Crystal  System  Functional  Remark  Stable charge state q for any E_F in the a-InGa3Zn2O8 gap [e]
interstitial hydrogen near the interface between amorphous HfO2 and the underlying amorphous InGa3Zn2O8  3.8 Å into the amorphous HfO2 from interface 2, bonded to 1 O at charge +1, bonded to 3 Hf at charge -1  TASK  one site in one model; shallow levels aren't counted  1